First-principles data

We ran HSE06 hybrid DFT on a sheet of Ge4I5Br3 (remark: doubtful: it includes the strain energy of another functional's geometry) and found that its alloy formation energy referenced to the corresponding GeI2 and GeBr2 sheets is 4.251 meV atom⁻¹. When a two-dimensional (2D) nanosheet of ordered InTe0.5Se0.5 is calculated with r2SCAN+D4 (remark: doubtful: it includes the strain energy of another functional's geometry), the formation energy per atom is -0.51 eV atom⁻¹.